Simulation summary

* Sb2Te3, primary Te recoil, tetradymite, CN = 6 (Sb), 140-atom cell, T = 0 K, r2SCAN+rVV10 cell parameters, knock-on direction ≈3° off [0001] and 48° off the line to a bonded neighbour, straight path missing the Sb atom 2.1 Å ahead by 2.4 Å, E_PKA = 10.9 eV, single trajectory: RPBE on r2SCAN geometries (remark: not checked against measurements) energy stored in the relaxed damage 3.55 eV